DFT results

P2RbS7V (C2, #5) / r2SCAN+rVV10 shifted to the HSE06 gap / zero-frequency electronic refractive index 2.21 / electronic part of the relative permittivity (εel) 4.90 / RI at 589 nm 2.32 / Δn (long-wavelength limit) 0.164 / birefringence Δn at 589 nm 0.219 / direct-transition absorption onset at α = 1 × 10⁴ cm⁻¹ 2.48 eV
BaCaO6Ti2 (Amm2, #38) / r2SCAN shifted to the HSE06 gap / zero-frequency electronic refractive index 2.12 / electronic part of the relative permittivity (εel) 4.48 / RI at 589 nm 2.18 / Δn (long-wavelength limit) 0.029 / birefringence Δn at 589 nm 0.045 / Abbe number Vd 26
F12FeTa2 (P-1, #2) / r2SCAN+U+rVV10 shifted to the HSE06 gap / zero-frequency electronic refractive index 1.58 / electronic part of the relative permittivity (εel) 2.49 / RI at 589 nm 1.60 / Δn (long-wavelength limit) 0.022 / birefringence Δn at 589 nm 0.024 / Abbe number Vd 48
AlF6In (P-31c, #163) / r2SCAN shifted to the HSE06 gap / zero-frequency electronic refractive index 1.44 / electronic part of the relative permittivity (εel) 2.08 / RI at 589 nm 1.45 / Δn (long-wavelength limit) 0.005 / birefringence Δn at 589 nm 0.005 / Abbe number Vd 100
AuBaScSe3 (P2_1/m, #11) / r2SCAN+rVV10 shifted to the HSE06 gap / zero-frequency electronic refractive index 2.86 / electronic part of the relative permittivity (εel) 8.17 / RI at 589 nm 3.18 / Δn (long-wavelength limit) 0.121 / birefringence Δn at 589 nm 0.162 / direct-transition absorption onset at α = 1 × 10⁴ cm⁻¹ 0.93 eV
IrBr3 (P-31m) / r2SCAN+rVV10 shifted to the HSE06 gap / zero-frequency electronic refractive index 2.33 / electronic part of the relative permittivity (εel) 5.45 / RI at 589 nm 2.48 / Δn (long-wavelength limit) 0.200 / birefringence Δn at 589 nm 0.255 / Abbe number Vd 10
Ca2O6TiW (P2_1/c, #14) / r2SCAN+U shifted to the HSE06 gap / zero-frequency electronic refractive index 2.67 / electronic part of the relative permittivity (εel) 7.14 / RI at 589 nm 1.08 / Δn (long-wavelength limit) 0.109 / birefringence Δn at 589 nm 0.815 / direct-transition absorption onset at α = 1 × 10⁴ cm⁻¹ 1.21 eV
scheelite-type bismuth arsenate / r2SCAN shifted to the HSE06 gap + SOC / zero-frequency electronic refractive index 2.21 / electronic part of the relative permittivity (εel) 4.90 / RI at 589 nm 2.29 / Δn (long-wavelength limit) 0.027 / birefringence Δn at 589 nm 0.029 / Abbe number Vd 20 [measured: refractive index = 2.2 (tetrarooseveltite, scheelite type, at 589 nm, mean index)]
BH2KMnO9P2 (P2_1/c, #14) / r2SCAN+U shifted to the HSE06 gap / zero-frequency electronic refractive index 1.57 / electronic part of the relative permittivity (εel) 2.46 / RI at 589 nm 1.58 / Δn (long-wavelength limit) 0.031 / birefringence Δn at 589 nm 0.032 / Abbe number Vd 79
C10H11NO2 (P-1, #2) / r2SCAN+rVV10 shifted to the HSE06 gap / zero-frequency electronic refractive index 1.80 / electronic part of the relative permittivity (εel) 3.23 / RI at 589 nm 1.86 / Δn (long-wavelength limit) 0.416 / birefringence Δn at 589 nm 0.487 / Abbe number Vd 15
AgPtInO4 (Imma) / r2SCAN shifted to the HSE06 gap / zero-frequency electronic refractive index 2.36 / electronic part of the relative permittivity (εel) 5.56 / RI at 589 nm 2.53 / Δn (long-wavelength limit) 0.079 / birefringence Δn at 589 nm 0.068 / direct-transition absorption onset at α = 1 × 10⁴ cm⁻¹ 2.71 eV
strontium aluminate (SrAl2O4) (P6_3, #173) / r2SCAN shifted to the HSE06 gap / zero-frequency electronic refractive index 1.63 / electronic part of the relative permittivity (εel) 2.66 / RI at 589 nm 1.64 / Δn (long-wavelength limit) 0.008 / birefringence Δn at 589 nm 0.008 / Abbe number Vd 60 [measured: SrAl2O4 (P21): refractive index = 1.649 (at 589 nm, least principal value)]